Task: estimate the r2SCAN+D3(BJ)-ATM result for Sr3Au2Sn2 (space group No. 12).
Answer: ΔHf -0.79 eV per atom

Task: estimate the r2SCAN+rVV10 result for sulfur on the oxygen site (S_O) (site 3 of 3) in KFeTi2O6 (space group No. 15) (on 1 of 24 sublattice sites) (remark: not the ground state).
Answer: total magnetization of the cell 20 μB and maximum local spin moment 3.806 μB

Task: estimate the HSE06 hybrid DFT result for the (110) surface of La5Cu4Zn (space group No. 123) (7.6 Å thin film) (remark: doubtful: it includes the strain energy of another functional's geometry).
Answer: surface formation energy 0.83 J m⁻²

Q: What does WC give for a neutral aluminum-on-gold antisite (Al_Au) in Au4Al (space group No. 87) (25-atom supercell, Au-rich conditions) (remark: doubtful: it includes the strain energy of another functional's geometry)?
A: The E_f is 0.73 eV.

Task: estimate the PET-OMat-S (machine-learned potential) result for Nb6Zn2MgIn3 (space group No. 107).
Answer: Voigt–Reuss–Hill shear modulus 46.33 GPa, Young's modulus (Voigt–Reuss–Hill average) 123.8 GPa, maximum phonon frequency at Γ (simulation cell) 269.3 cm⁻¹, energy relative to the composition-weighted average of Nb3ZnIn2 and Nb3ZnMg2 in their P4/mmm forms -31.09 meV/atom and Poisson's ratio (Hill) 0.336

Task: estimate the r2SCAN+rVV10 result for tin on the niobium site (Sn_Nb) in NbW3 (space group No. 131) (on 1 of 8 sublattice sites).
Answer: density of states within about 0.4 eV of the Fermi energy 0.547 states/eV per atom

Task: estimate the HISS result for the (110) surface of PtPdTe4 (space group No. 12) (11.9 Å thin film).
Answer: calculated band gap 0.00 eV

Task: estimate the SCAN+rVV10 result for a neutral carbon-on-nitrogen antisite (C_N) (site 3 of 3) in Ti2Nb2CN3 (space group No. 99) (calculated in a cell of 32 atoms).
Answer: density of states within about 0.4 eV of the Fermi energy 0.404 states/eV per atom

Q: What does r2SCAN+rVV10 give for CaCoF4 (space group No. 88) (remark: doubtful)?
A: The effective mass of electrons is 8.95 mₑ.

Task: estimate the DFT-LDA result for Zr3RuRh2 (space group No. 164).
Answer: density of states within about 0.4 eV of the Fermi energy 0.879 states/eV per atom

Task: estimate the vdW-DF3-opt1 result for the (010) surface of Sc2RhGeSi (space group No. 12) (8.0 Å thin film) (remark: doubtful: it includes the strain energy of another functional's geometry).
Answer: surface formation energy 2.09 J m⁻²

Task: estimate the HSE06 hybrid DFT result for the (101) surface of Nb2Rh (space group No. 140) (8.0 Å thin film).
Answer: E_vac − EF 4.25 eV

Task: estimate the r2SCAN meta-GGA result for BaCa3Rh8In4 (space group No. 166).
Answer: average volume per atom 23.6 A^3/atom

Task: estimate the r2SCAN meta-GGA result for the (110) surface of Sc2RuCo (space group Fm-3m) (11.0 Å film).
Answer: average nearest-neighbor distance 2.662 Å, vertical distance between the film's topmost and bottommost nuclei 8.881 Å and minimum interatomic distance 2.582 Å

Q: What does SevenNet-0 (machine-learned potential) give for Lu3NbO7 (space group No. 63)?
A: The average volume per atom is 12.6 A^3/atom.

Q: What does HSE06 hybrid DFT give for the (010) surface of Cd2OS (space group No. 8) (5.8 Å thin film)?
A: The calculated band gap is 2.29 eV.

Q: What does r2SCAN+D4 give for the (100) surface of MgLa2 (space group No. 63) (5.7 Å thin film)?
A: The density of states within about 0.2 eV of the Fermi energy is 1.347 states/eV per atom.

Q: What does PET-OMAD-S (machine-learned potential) give for CaLa3Te4 (space group No. 194)?
A: The C44 is 31.39 GPa and the Poisson's ratio (Hill) is 0.363.

Task: estimate the DFT (PBEsol) result for Mg2Hf2CuAgZn2 (space group P-4m2) (remark: doubtful).
Answer: density of states within about 0.4 eV of the Fermi energy 0.369 states/eV per atom

Task: estimate the DFT (PBEsol) result for a (001)-oriented film of Pt2SnBi (~15 Å slab cut parallel to {10-10} of the hexagonal parent structure, with As occupying the outermost Bi sites).
Answer: average nearest-neighbor distance 2.707 Å, height difference Δz between the highest and lowest atoms 12.48 Å and nearest-neighbour distance from a substitution site to the rest of the slab 2.646 Å

Q: What does DFT-LDA give for the neutral indium vacancy (V_In) (next to 12 Sr) in Sr7In3O2 (space group No. 10) (calculated in a cell of 24 atoms)?
A: The density of states within about 0.4 eV of the Fermi energy is 0.409 states/eV per atom.

Q: What does DFT (PBEsol) give for AgAuTe (space group No. 12)?
A: The density of states within about 0.2 eV of the Fermi energy is 0.190 states/eV per atom, the Voigt–Reuss–Hill shear modulus is 13.73 GPa, the Young's modulus (Voigt–Reuss–Hill average) is 36.74 GPa, the Poisson's ratio (Hill) is 0.338, the longitudinal sound speed in the polycrystalline material is 2.324 km s⁻¹ and the transverse elastic wave velocity in the polycrystal is 1.151 km s⁻¹.

Task: estimate the r2SCAN meta-GGA result for silver on the indium site (Ag_In) in AuCu4In (space group No. 216) (on 1 of 4 sublattice sites).
Answer: density of states within about 0.4 eV of the Fermi energy 0.317 states/eV per atom

Task: estimate the PET-OMat-S (machine-learned potential) result for the (110) surface of Ba3SrCa2 (space group P4/mmm) (13.2 Å film).
Answer: surface formation energy 0.24 J m⁻²